DFT results

When an O atom (bonded to 1 In and 2 Ga; 3.90 Å from the defect) at interstitial H (charge +1; as a hydroxyl; nearest metals Ga at 2.4 Å, In at 2.6 Å, In at 2.6 Å, In at 2.9 Å and In at 3.2 Å) in amorphous oxide of In and Ga in the atomic ratio 1:1 is calculated with r2SCAN (remark: not checked against measurements; a learned potential made the glass; without the cell's charged background, about 0.2 eV higher per unit of positive charge; with the core hole its sign may differ), the O 1s binding energy shift in the initial-state approximation, relative to the O mean in the pristine film is 0.43 eV and the change in the atom's initial-state O 1s binding energy on introducing the defect is 0.01 eV.

When the reaction O-SiMe2(NMe2)* + H2O → O-SiMe2(OH)* + HNMe2 (co-reactant's ligand exchange; following O-H* + SiMe2(NMe2)2 → O-SiMe2(NMe2)* + HNMe2; the grafted Si is bonded to one O of the surface) on amorphous SiO2 with 4.1 OH per nm² (1.45 nm² cell) is calculated with ωB97M-V//r2SCAN+rVV10 with a CCSD(T) cluster correction (remark: not checked against measurements; one patch of a glass that a learned potential made), the pre-reaction adsorption energy, negative when bound is -0.51 eV, the reaction energy with both reactants and products at infinite separation is -0.41 eV, the reaction energy to the adsorbed product state, referenced to the separated reactants, before desorption is -0.76 eV and the desorption energy of the gaseous product is 0.35 eV.